Simulation summary

We ran r²SCAN on orthorhombic titanium iron hydride TiFeH [No. 51] and found that its computed bandgap is 0.00 eV.

When the (100) surface of Ti2Ni [I4/mcm] (11.9 Å film) is calculated with HSE, the computed bandgap is 0.00 eV.

We ran HSE on the (001) surface of orthorhombic cesium mercury bromide Cs₂HgBr [No. 63] (7.7 Å thick layer) and found that its computed bandgap is 0.00 eV.

When the (112̄0) surface of trigonal MgCd₂S₂Te [No. 156] (6.4 Å thick layer) is calculated with HISS+SOC, the computed bandgap is 2.78 eV.

We ran r²SCAN on the (110) surface of tetragonal Nb-Ag compound Nb₃Ag₂ [No. 139] (7.1 Å thick layer) and found that its computed bandgap is 0.00 eV.

When the (010) surface of monoclinic ordered In₀.₄Al₀.₆P₀.₆As₀.₄ [No. 8] (4.0 Å thick layer) is calculated with r²SCAN, the computed bandgap is 2.30 eV.

We ran HSE on cubic ordered TaPtAl₀.₇₅In₀.₂₅ [No. 215] and found that its computed bandgap is 1.22 eV.

We ran GGA-PBEsol on the (0001) surface of Pt2Te [P63/mmc] (17.4 Å film) and found that its computed bandgap is 0.00 eV.

We ran HSE on the (110) surface of tetragonal Y-Cu-Ga compound Y₂CuGa [No. 123] (12.1 Å thick layer) and found that its computed bandgap is 0.00 eV.

We ran HSE12 on a (100)-oriented film of tantalum ruthenium germanide TaRu₂Ge (film thickness ~8 Å, plane indexed on the ordered lattice, Fe replacing the outermost Ru atoms) and found that its computed bandgap is 0.00 eV.

When triclinic ordered Mg₀.₂Cd₀.₆Hg₀.₂Se₀.₂Te₀.₈ [No. 1] is calculated with HSE, the computed bandgap is 1.48 eV.

When monoclinic Rb₂CuAgZn₂S₄ [No. 12] is calculated with AM05, the computed bandgap is 2.00 eV.